{"compound": "low quartz (SiO2)", "system": "complex of an oxygen self-interstitial and an oxygen self-interstitial (O_i–O_i), charge +1, spin 1/2, about C2 symmetry, nucleus: O with 2 Si at 1.62 to 1.63 Å, 2.57 Å from the atom with the most spin, mean of 2 alike", "method": "HSE06 hybrid DFT", "p-orbital spin population in the atom's PAW sphere [electrons]": 0.010}
{"compound": "Al solute at the Cu Σ5(210)[001] STGB (fcc)", "system": "sitting substitutionally on Cu positions, solute excess counted as 7.0 solute atoms per nm²", "method": "LAK + Landauer transport", "remark": "the same calculation in r2SCAN missed its lab check on pure metals' clean boundaries; may not be converged", "excess specific resistance relative to the clean boundary [fΩ m²]": 0.080, "RA product [fΩ m²]": 0.225, "mean electron reflectivity [%]": 20.6, "G/A (Landauer) [×10¹⁵ S/m²]": 0.9163}